Calculated properties

silicon carbide (SiC) in F-43m, #216, N_i at the C-terminated core of the Lomer dislocation, Burgers vector 1/2⟨110⟩, line along ⟨110⟩, glide plane (001), core structure: 5/7 ring, one defect per 12.3 Å of line by HSE06 on r2SCAN geometries (remark: not checked against measurements; the crystal between the cell's cores is strongly sheared) => transition level above the bulk valence band (0/-1, in the bulk) 2.20 eV
germanium (Ge) in Fd-3m, #227, Ge interstitial at the perfect screw (0°) dislocation, Burgers vector 1/2⟨110⟩, line along ⟨110⟩, core structure: glide set, reconstructed with a double period, one defect per 16.1 Å of line by r2SCAN (remark: not checked against measurements) => transition level above the bulk valence band (+2/0, in the bulk) 0.17 eV
AlP in F-43m, Si on P's site at the Al core of the 30° Shockley partial, Burgers vector 1/6⟨112⟩, line along ⟨110⟩, glide plane (111), core structure: glide set, with its core atoms paired along the line, one defect per 15.5 Å of line by HSE06 on r2SCAN geometries (remark: not checked against measurements; includes the potential of a charged line, which depends on the cell) => transition level above the bulk valence band (+1/-1, at the core) 1.64 eV
ZnO in P63mc, Zn vacancy at the threading edge (a-type) dislocation, Burgers vector 1/3⟨11-20⟩, line along [0001], glide plane (1-100), core structure: 8 ring, one defect per 10.4 Å of line by r2SCAN (remark: not checked against measurements) => transition level above the bulk valence band (0/-1, at the core) 0.25 eV, transition level above the bulk valence band (-1/-2, at the core) 0.89 eV, transition level above the bulk valence band (0/-1, in the bulk) 0.21 eV, transition level above the bulk valence band (-1/-2, in the bulk) 0.54 eV
GaP in F-43m, Cu on Ga's site at the Ga core of the Lomer edge dislocation, Burgers vector 1/2⟨110⟩, line along ⟨110⟩, glide plane (001), core structure: 5/7 ring, one defect per 15.4 Å of line by HSE06 on r2SCAN geometries (remark: not checked against measurements; includes the potential of a charged line, which depends on the cell; the crystal between the cell's cores is strongly sheared) => transition level above the bulk valence band (+1/-1, at the core) 0.90 eV, transition level above the bulk valence band (-1/-2, at the core) 1.13 eV
carbon (C) in Fd-3m, #227, Li on an interstitial site at the Shockley partial with a 90° angle between Burgers vector and dislocation line, Burgers vector 1/6⟨112⟩, line along ⟨110⟩, glide plane (111), core structure: glide set, with the double-period reconstruction, one defect per 10.1 Å of line by r2SCAN (remark: not checked against measurements) => transition level above the bulk valence band (+1/0, at the core) 2.43 eV, transition level above the bulk valence band (0/-1, at the core) 3.49 eV
silicon (Si) in Fd-3m, #227, Cr substituting for Si at the 90° Shockley partial, Burgers vector 1/6⟨112⟩, line along ⟨110⟩, glide plane (111), core structure: glide set, with the double-period reconstruction, one defect per 15.4 Å of line by r2SCAN (remark: not checked against measurements) => transition level above the bulk valence band (0/-1, at the core) 0.22 eV, transition level above the bulk valence band (0/-1, in the bulk) 0.77 eV